compound & space group & case & theory & formation energy [eV atom⁻¹] \\
\hline
Na2HgSiTe4 & C2 & - & r2SCAN+rVV10 & -0.50 \\
ZrCo2B2 & I4/mmm & - & r²SCAN & -0.61 \\
Ag8Bi7IrF32 & C2/m & no spin & r2SCAN0 & -2.08 \\
Ti4SnO10 & Cmmm & - & r²SCAN & -3.01 \\